Calculated properties

Q: What does r2SCAN+rVV10 give for an unsupported (1̄11) nanosheet comprising 6 cationic layers of m-HfO₂ (P21/c) (Gd-doped at the slab center, 2 Gd on Hf sites and 1 oxygen vacancy per 44 Å², unpassivated) (remark: not checked against measurements)?
A: The mean change on doping in the bond vectors of cation layer 1 (counted from the surface, mean of both faces) is 0.08 Å, the mean change on doping in the bond vectors of cation layer 2 (counted from the surface, mean of both faces) is 0.13 Å and the mean change on doping in the bond vectors of cation layer 3 (counted from the surface, mean of both faces) is 0.28 Å.